CuAgMnSbS4 (space group I-4) was studied in MACE-MPA-0 (machine-learned potential), where its volume equals 22.6 Å³/atom. Within HSE06, GaAl4AsSb4 (space group R3m) is found to have a heat of formation of -0.30 eV atom⁻¹. Zr2GaN (space group R3m) was studied in vdW-DF2, where its N(E) within ~0.2 eV of E_F equals 0.441 states/eV per atom and its average v_F equals 3.963 10⁵ m/s. Within r2SCAN, Li2MgGeSe2S2 (space group C2) (remark: doubtful) is found to have a m_h* (harmonic average over directions) of 0.758 mₑ. Within PBEsol, CaBiO3 (space group R3) (pressure: 10 GPa) is found to have a volume of 13.4 Å³/atom. Within PET-MAD-S 1.6 (machine-learned potential), InAl3P2SbAs (space group Amm2) is found to have a G_H of 33.88 GPa, a Hill Young's modulus E_H of 86.48 GPa, a highest phonon frequency at q = 0 for the cell used in the calculation of 386.7 cm-1, an alloy formation enthalpy from the Amm2 parent compounds InAl3P2As2 and InAl3P2Sb2 of 26.91 meV/atom, a Poisson's ratio ν_H in the Hill approximation of 0.276 and an empirically estimated Vickers hardness of 5.116 GPa. Within r2SCAN, Na3As (space group Pm-3m) is found to have a heat of formation of -0.39 eV atom⁻¹. Experiment gives Na3As (P63/mmc) a formation enthalpy of -205.02 kJ/mol (single crystal, 298.15 K). TaIrGe (space group F-43m) (under biaxial strain of +1.6% in the (110) plane) was studied in r2SCAN, where its strain energy equals 9.721 meV/atom and its average in-plane stress (σ_xx + σ_yy)/2 (tensile > 0) equals 5.363 GPa. Within optB88-vdW, Mg2ZnO3 (space group P-3m1) is found to have a calculated electronic band gap of 3.06 eV. Within HSE06, WTi4 (space group C2/m) is found to have a heat of formation of 0.05 eV atom⁻¹. Rb2SrIn (space group P4/mmm) was studied in HISS+SOC (remark: without LO-TO splitting), where its ω_max(Γ) equals 71 cm-1. Within PBEsol+DMFT, ZrRuSi (space group Pnma) is found to have a largest long-lived d-shell local moment in the paramagnetic state of 0.065 μ_B, a maximum equal-time d-shell moment of 1.464 μ_B and a quasiparticle mass enhancement 1/Z of 1.059.